First-principles data

- Hf3GeO8 [P-43m], neutral Hf vacancy, 24-atom cell: r²SCAN+rVV10 total magnetization of the cell 4 μ_B, maximum local spin moment 0.593 μ_B
- CdSnO3 [R32], neutral Sn vacancy, 30-atom cell: PBE0 total magnetization of the cell 4 μ_B, maximum local spin moment 0.549 μ_B
- wurtzite indium phosphide, Pb_In center, 1 of 18 replaced: PBE+D3(BJ) (remark: doubtful) total magnetization of the cell 0.159 μ_B, maximum local spin moment 0.028 μ_B
- Al3ScN4 [Pmm2], Pb_Al center (site 2 of 2), 1 of 12 replaced: r2SCAN total magnetization of the cell 1 μ_B, maximum local spin moment 0.196 μ_B
- Ba2ZrSnO6 [Fm-3m], Sb substituting for Sn, 1 in 4: LDA (remark: doubtful) total magnetization of the cell 0.406 μ_B, maximum local spin moment 0.114 μ_B
- Sn3GeO8 [Pmmm], Bi_Sn center (site 3 of 3), 1 of 6 replaced: rSCAN (remark: doubtful: the moment doesn't fit the electron count, so bands are partly filled on this k-mesh) total magnetization of the cell 0.630 μ_B, maximum local spin moment 0.125 μ_B
- K6Si2O7 [P2_1/c], H_i^× center, 30-atom host supercell: PBEsol+D3(BJ) total magnetization of the cell 0.992 μ_B, maximum local spin moment 0.098 μ_B
- Si3CGe2 [P3m1], Sb_Si center (site 5 of 6), 5.56% Sb doping: LDA (remark: doubtful) total magnetization of the cell 0.000 μ_B, maximum local spin moment 0.000 μ_B
- NbTaLi2O6 [R3], Li_Ta^× center, 40-atom host supercell: optB88-vdW total magnetization of the cell 4 μ_B, maximum local spin moment 0.897 μ_B
- Fe4Si3Ge [R3], Fe_Si^× center, 32-atom host supercell: PBEsol (remark: doubtful: the moment doesn't fit the electron count, so bands are partly filled on this k-mesh) total magnetization of the cell 4.159 μ_B, maximum local spin moment 2.143 μ_B
- Ag5PS4Cl2 [Amm2], Sb_S center (4-fold site), 1 of 12 replaced: r2SCAN (remark: doubtful) total magnetization of the cell 1 μ_B
- In3As2Sb [P1], V_In^× center (site 5 of 6), 24-atom host supercell: PBEsol (remark: doubtful) total magnetization of the cell 0.027 μ_B, maximum local spin moment 0.004 μ_B
- GaAlIn4P4As2 [P2], Si_As center, 1 of 4 replaced: revPBE (remark: doubtful) total magnetization of the cell 0.330 μ_B, maximum local spin moment 0.118 μ_B
- Al3Ga2InN6 [P3m1], V_Ga^× center (site 1 of 2), 36-atom host supercell: PBEsol (remark: doubtful: the moment doesn't fit the electron count, so bands are partly filled on this k-mesh) total magnetization of the cell 2.36 μ_B, maximum local spin moment 0.417 μ_B
- SnSiC2 [P-4m2], V_Si^× center, 32-atom host supercell: PBEsol total magnetization of the cell 2 μ_B, maximum local spin moment 0.225 μ_B
- Al2YLaO6 [R32], V_Al^× center, 40-atom host supercell: PBEsol total magnetization of the cell 3 μ_B, maximum local spin moment 0.347 μ_B
- WNbS4 [P-6m2], substitutional vanadium impurity at the Nb site, 1 of 4 replaced: r2SCAN (remark: doubtful) total magnetization of the cell 2.168 μ_B
- Bi5SbTe9 [Cm], Bi_Te^× center (site 3 of 6), 30-atom host supercell: PBE+D3 (remark: doubtful) total magnetization of the cell 0.000 μ_B, maximum local spin moment 0.000 μ_B
- MoW3S2Se6 [P3m1], I_S center (next to 3 Mo), 1 of 6 replaced: LDA (remark: doubtful) total magnetization of the cell 0.254 μ_B, maximum local spin moment 0.050 μ_B
- triclinic CaGe2O5, V_Ge^× center (site 3 of 3), 32-atom host supercell: r2SCAN total magnetization of the cell 4 μ_B, maximum local spin moment 0.835 μ_B
- Al4PAs3 [R3m], Sn_Al center (site 1 of 4), +3% biaxial strain in the (0001) plane (cubic {111}), 1 in 16 substituted: PBEsol (remark: doubtful: the moment doesn't fit the electron count, so bands are partly filled on this k-mesh) total magnetization of the cell 0.555 μ_B, maximum local spin moment 0.092 μ_B
- scandium aluminate (ScAlO3) [R3], Mn_Sc center (site 2 of 2), 1 of 8 replaced: WC total magnetization of the cell 4 μ_B, maximum local spin moment 3.494 μ_B
- BiSbSe3 [R3m], V_Sb^× center, 35-atom host supercell: PBE+D3(BJ) (remark: doubtful: the moment doesn't fit the electron count, so bands are partly filled on this k-mesh) total magnetization of the cell 1.192 μ_B, maximum local spin moment 0.058 μ_B
- Cr2Rb3Cl9 [P6_3/mmc], Re_Cr center, 1 of 4 replaced: PBEsol total magnetization of the cell 11 μ_B, maximum local spin moment 2.550 μ_B
- ZnMgSe2 [R3m], Ag_Zn center, 1 of 7 replaced: PBEsol (remark: doubtful) total magnetization of the cell 0.001 μ_B, maximum local spin moment 0.000 μ_B
- PbSi4C5 [R3m], B_C center (site 3 of 5), 1 of 15 replaced: PBE (remark: doubtful) total magnetization of the cell 0.120 μ_B, maximum local spin moment 0.022 μ_B
- W2CaBaO8 [C2], N_O center (site 2 of 2), 1 of 16 replaced: PBE total magnetization of the cell 1 μ_B, maximum local spin moment 0.481 μ_B
- LaKO2 [R-3m], Ba_La center, 1 of 7 replaced: PBE total magnetization of the cell 1 μ_B, maximum local spin moment 0.096 μ_B
- In3AlO6 [R3], neutral In vacancy (site 3 of 3), 40-atom cell: PBE total magnetization of the cell 3 μ_B, maximum local spin moment 0.382 μ_B
- hafnium nitride chloride (HfNCl), substitutional vanadium impurity at the Hf site in a sheet, 1 of 8 replaced: PBE total magnetization of the cell 1 μ_B, maximum local spin moment 0.955 μ_B
- Ba2TiPbO6 [Fm-3m], N substituting for O, 16.7% N: PBE total magnetization of the cell 1 μ_B, maximum local spin moment 0.629 μ_B
- KRbBrI [P4/mmm], V_I^× center, 32-atom host supercell: PBEsol total magnetization of the cell 1.001 μ_B, maximum local spin moment 0.009 μ_B